DFT results

DFT-r2SCAN predicts that a Ga atom (bonded to 5 O; 3.57 Å from the defect) at interstitial H (charge -1; as a hydroxyl; nearest metals Ga at 2.5 Å, Ga at 2.5 Å, Zn at 2.9 Å, Ga at 3.0 Å and Ga at 3.2 Å) in a-GaZnO (Ga:Zn = 2:1) (remark: such values missed their lab check; a learned potential made the glass; metals trap two of the electrons, and in HSE06 such forms are almost never as stable as charge +1; includes a lasting rearrangement of the glass) has a quadrupole interaction constant C_Q of the ⁷¹Ga nucleus of 15.8 MHz and an EFG tensor asymmetry of 0.53.